transition-state theory with Eckart tunneling on PBE0-D3(BJ)//ωB97X-D3(BJ) run on gas-phase silylation Cu(iPr-amd) + Si2Cl6 → Cu(SiCl3) + SiCl3N(C(CH3)(NCH(CH3)2))(CH(CH3)2), iPr-amd: N,N'-diisopropylacetamidinate (remark: not checked against measurements; in ωB97M-V at 300 °C it's limited by collisions, so only an upper bound; overstated, as the saddle lies below the reactants; the pair may be trapped as a complex) finished: log10 of the high-pressure-limit rate constant (cm³ molecule⁻¹ s⁻¹) at 100 °C = -9.7, log10 of the high-pressure-limit rate constant (cm³ molecule⁻¹ s⁻¹) at 200 °C = -9.6, log10 of the high-pressure-limit rate constant (cm³ molecule⁻¹ s⁻¹) at 300 °C = -9.6, log10 of the high-pressure-limit rate constant (cm³ molecule⁻¹ s⁻¹) at 400 °C = -9.6
ωB97M-V/SMD//B3LYP-D4 run on the aqueous cleavage of the Si-N bond of Si(NHSiH3)(NH2)2-NHSiH3 (a cluster model of silicon nitride) by H2F3⁻, 3 further explicit waters, etchant at 1 mol/L, associative path (remark: this method missed its lab check) finished: free energy of the pre-reaction complex with respect to the isolated reactants at 25 °C = -0.2 kJ mol⁻¹, free energy of the Si–F bond-forming transition state TS1 relative to the isolated reactants at 25 °C = 20.8 kJ mol⁻¹, G_rel of the 1st intermediate (adduct, T = 25 °C, referenced to separated reactants) = -43.3 kJ mol⁻¹, free energy of the second transition state (2 hydrogen transfers) with respect to the isolated reactants at 25 °C = -21.8 kJ mol⁻¹, relative Gibbs energy of the adduct INT2 (25 °C, separated reactants as zero) = -56.0 kJ mol⁻¹, Gibbs energy of the third activated complex (Si-F bond forming) minus the summed Gibbs energies of the individual reactants at 25 °C = -14.1 kJ mol⁻¹